| formula | symmetry | case | functional | remark | result | measured |
|---|---|---|---|---|---|---|
| monoclinic YSc₂Hf₃N₆ | C2/m | - | TM | doubtful: it includes the strain energy of another functional's geometry | formation energy -1.97 eV/atom | - |
| tetragonal Sr₄PbSe₅ (100) surface | I4/m | slab thickness = 4.9 Å | r²SCAN+rVV10 | - | ionization potential 4.29 eV | - |
| rhombohedral Bi2Se3 | R-3m | Sc substituting for Bi, 1 in 14 | r²SCAN | doubtful: it includes the strain energy of another functional's geometry | substitution energy -3.65 eV | - |
| VNi2Si3 | P-4m2 | - | r²SCAN | - | density of states within about 0.4 eV of the Fermi level 0.593 states/eV per atom | - |
| orthorhombic BaPd₂Al₅ | Immm | - | HSE | - | density of states within about 0.2 eV of the Fermi level 0.276 states/eV per atom | - |
| cubic zinc hexafluorotitanate | Fm3̄m | - | r²SCAN | - | lattice constant a 7.767 Å | - |
| LiCa3SbO6 | R-3c | - | HSEsol | - | calculated widest gap near the Fermi level 5.337 eV; calculated gap between filled and empty levels 5.337 eV | - |
| SrReO3 | C2/m | - | HSE | - | calculated widest gap near the Fermi level 1.866 eV; calculated gap between filled and empty levels 1.866 eV | - |
| monoclinic ordered Ga₀.₂Al₀.₈P₀.₈As₀.₂ | Cm | neutral aluminum-on-phosphorus antisite defect (site 2 of 4), supercell size: 30 atoms | HSE12 | - | calculated widest gap near the Fermi level 0.516 eV; calculated gap between filled and empty levels 0.000 eV; net spin moment of the cell 2 μB; largest spin moment on one atom 0.233 μB | - |
| Ga5Al2As5Sb2 | Cm | neutral Sb vacancy (next to 3 Al and 1 Ga), 42-atom cell | r²SCAN | - | mean outward shift of the defect site's first shell of neighbours -0.275 Å; largest shift of a host atom 0.514 Å | - |
| LaYRuPd | F-43m | (110) surface, 9.9 Å film | GGA-PBEsol | - | density of states within about 0.2 eV of the Fermi level 0.626 states/eV per atom | - |
| monoclinic Bi₂Te₂S | C2/m | - | r²SCAN+D3(BJ) | - | lattice constant a 7.371 Å; lattice constant b 4.254 Å; lattice constant c 10.44 Å; density 7.363 g/cm³; mean distance to the nearest neighbour 3.014 Å; mean distance from S to its 6 nearest neighbours 3.005 Å | Bi2Te2S (tetradymite, R-3m): density 7.3 g/cm³ |
| monoclinic ordered Mg₀.₂₅Cd₀.₇₅S₀.₇₅Te₀.₂₅ | Cm | neutral vacant cadmium site (site 5 of 6), pure-element reservoirs, 32-atom supercell | DFT-LDA | doubtful: it includes the strain energy of another functional's geometry | formation energy 3.36 eV | - |
| monoclinic MgY₂Te₄ (010) surface | C2/m | slab thickness = 6.4 Å | r²SCAN | - | electron affinity 3.68 eV | - |
| monoclinic FeSbTe (001) surface | P2₁/c | slab thickness = 5.9 Å | r²SCAN | - | largest spin moment on one atom 2.613 μB | - |
| orthorhombic sodium hydrosulfide | Pmc2₁ | - | GGA-PBEsol | - | median energy of the optical transitions 7.447 eV | - |